DFT results

formula  space group  system  theory  result  observed
Ga2Al3P2As3  R3m  on the lattice of In2Al3P2As3  GGA-PBE  calculated smallest valence-to-conduction band gap at the same k-point 0.535 eV  -
InVP2I2  Pm  -  PBE+D3(BJ)  V/N 24.9 Å³ per atom  -
RbFe2S3  Cmcm  +0.8% uniaxial strain along [100]  GGA-PBE  longest S–X distance (X = first-shell neighbor) 2.192 angstrom; ⟨ε⊥⟩ -0.245 %  -
Cd4Se3Te  P3m1  +1.5% uniaxial strain along [0001]  PET-OMat-S+D3(BJ) (machine-learned potential)  V/N 30.3 Å³ per atom  -
α-Si3N4  -  +0.8% biaxial strain in the (11-20) plane  GGA-PBE  unit-cell edge length a 7.845 angstrom; length of lattice vector c 5.705 angstrom; crystallographic density Dx 3.085 g/cc; mean distance to the closest neighbouring atom 1.745 angstrom; shortest Si–neighbor distance in the first coordination shell 1.739 angstrom; longest Si–X distance (X = first-shell neighbor) 1.769 angstrom  unstrained Si3N4 (α hexagonal, P31c): density 3.18 g/cm³ (theoretical density); unstrained Si3N4 (α, P31c): a = 7.748, c = 5.618 Å (298 K)
SrPbSn2O6  P4/mmm  -  r²SCAN  formation energy -2.00 eV per atom  -
LiCrPBr  P3m1  +1.5% biaxial strain in the (0001) plane  GGA-PBEsol  V/N 17.7 Å³ per atom  -
InGaAl5As7  Cm  +2% uniaxial strain along [010], other dimensions held  GGA-PBE  mean distance to the closest neighbouring atom 2.502 angstrom; shortest Al–neighbor distance in the first coordination shell 2.475 angstrom; longest Al–X distance (X = first-shell neighbor) 2.523 angstrom  -